Crystal; Symmetry; System; Method; Remark; Result
the aqueous equilibrium [Co(NH3)5(H2O)]³⁺ ⇌ [Co(NH3)5(OH)]²⁺ + H⁺; -; -; r2SCAN-D4/SMD//B3LYP-D4 with no outer waters and a literature proton hydration energy; "the same calculation in ωB97M-V/SMD missed its lab check; the method's mean absolute error on like measurements is 4.0 log units"; negative base-10 logarithm of the acid dissociation constant at 25 °C 2.4
amorphous WO3 with 4.1 OH per nm² (a model of tungsten's native oxide); -; "bis(ethylcyclopentadienyl)ruthenium adsorbed on a full inhibitor layer of bis(dimethylamino)dimethylsilane (bound by SiMe2(NMe2)2 + 2 H* → SiC4H13N* + C2H7N; 2.0 per nm²), less one molecule per cell,, 1.46 nm² cell, gas at 10 Pa"; transition-state theory on rev-vdW-DF2//r2SCAN+rVV10; "not checked against measurements; one patch of a glass that a learned potential made; with estimated vibrations"; log10 θ_mol,eq (fractional, non-reactive) at 250 °C -5.5
Ir(100) slab, initially bare, with H surface coverage of 10.2 atoms per square nanometre; -; reaction 1/2 H2(g) → H(surface), 1.18 nm² cell; r2SCAN+rVV10; this method missed its lab check; "mean differential reaction energy over the range from zero to this coverage -0.82 eV; mean energy change of the reaction on going from 6.8 nm⁻² to this coverage -0.85 eV"
zinc blende BP; F-43m, No. 216; point defect C_P; r2SCAN with HSE06 band edges; this method missed its lab check; "highest stable defect charge state 0.00 e; lowest charge state that is stable -1 e"
Mo; Im-3m, No. 229; pair of hydrogen and nitrogen interstitials, 108-site supercell, 2.50 Å apart, sharing 2 host neighbours, H beside 4 Mo, N beside 6 Mo; DFT-r2SCAN; -; "excess relaxation volume of the pair over the two separated defects combined 0.0 Å3; maximum host-atom displacement 0.36 Å; Bader charge on H -0.52 e; closest H-Mo contact 1.84 Å; Bader charge on N -1.50 e; closest N-Mo contact 1.94 Å"
regular Si-N bond near the interface of Si2N2O on Si(001); -; 2.2 Å into the amorphous Si2N2O from interface 1, total charge 0, reaction: Si-N + HF → Si-F + H-N; r2SCAN + harmonic transition-state theory; "one path at one site in one model; the bonds that change differ from those named; may include a change elsewhere in the stack; more than one step, with one saddle converged; only H's modes are counted, with one too many at the saddle; no tunnelling; not checked against measurements"; "factor by which the forward reaction is faster with hydrogen than with deuterium at 125 °C 1.1; factor by which the forward reaction is faster with hydrogen than with deuterium at 400 °C 1.1; reverse H/D kinetic isotope effect at 125 °C 1.1; reverse H/D kinetic isotope effect at 400 °C 1.1"
Fe-doped antipolar orthorhombic Pbca ZrO2 with 12.5% Fe on the cation sites and 3.12% charge-compensating O vacancies on the O sites; -; stress-free, one quasi-random Zr28Fe4O62 cell; r2SCAN+rVV10; -; "effective coordination of Fe atoms 5.8; average first-shell bond length of Fe 2.051 Å; effective coordination of Zr atoms 6.6; average first-shell bond length of Zr 2.138 Å; effective coordination of O atoms 3.4; average first-shell bond length of O 2.126 Å"
surface reaction Rh(cyclo[CH2CH2CHCHCH2CHCHCH])_ads → Rh_ads + cyclo[CH2CH2CHCHCH2CHCHCH]_ads on Rh(111); -; -; rev-vdW-DF2; this method puts whole depositions too far uphill; reaction energy at infinite separation of the adsorbed species 0.19 eV
two-atom system of uncharged K and Pd in free space; -; lowest electronic state found, relative to the separate atoms; scalar-relativistic LDA; not checked against measurements; "E_int at R = 1.2 Å 44.78 eV; E_int at R = 1.3 Å 27.85 eV; E_int at R = 1.4 Å 16.81 eV; E_int at R = 1.5 Å 9.670 eV; E_int at R = 1.6 Å 5.124 eV; E_int at R = 1.8 Å 0.544 eV"
Cl⁻ formation from gaseous NbF4Cl by electron-induced ion-pair dissociation, leaving NbF4⁺; -; -; B2GP-PLYP-D3(BJ)//ωB97X-D3(BJ); not checked against measurements; thermochemical reaction threshold ΔE(0 K) 8.29 eV
OH-terminated α-cristobalite SiO2(101) bearing 4.9 single Si–OH groups per square nanometer; -; "Hf atom (in C6H18HfN3; bonded to 3 N, and to 2 O of the surface) of the adsorbed product of the step O-Hf(NEtMe)3* + NH3 → O-Hf(NH2)(NEtMe)2* + HNEtMe (earlier: Hf(NEtMe)4 binds at O-H and loses NEtMe as HNEtMe), coverage 0.61 per nm²"; r2SCAN ΔSCF on r2SCAN+rVV10 geometries; "its lab check passed, but had no case like this; its calibration, in a metal, may not carry over; the product may have lower forms; less sure for a transition metal in a compound"; BE(Hf 4f7/2) relative to E_vac of the surface prior to adsorption (single-line experimental calibration) 21.04 eV
melt-quenched amorphous InGaZnO4 (quench rate 3 K/ps); -; "Zn atom (bonded to 4 O; 3.23 Å from the defect) at an O vacancy holding one H (charge -1; as H on metal; the missing O was bonded to 1 Ga and 3 Zn; nearest metals Zn at 2.0 Å, Ga at 2.0 Å, In at 2.1 Å, Zn at 2.8 Å and Ga at 2.9 Å)"; LAK on r2SCAN geometries; "such values missed their lab check; a learned potential made the glass; metals trap two of the electrons, and in HSE06 such forms are almost never as stable as charge +1"; nuclear quadrupole coupling constant C_Q of ⁶⁷Zn 15.0 MHz